compound  symmetry  theory  remark  VHf₂NbO₈–VZr₂NbO₈ mixing energy (I4̄ endmembers as reference) [meV per atom]
VHfZrNbO₈  I4̄, no. 82  rev-vdW-DF2  doubtful: it includes the strain energy of another functional's geometry  0.570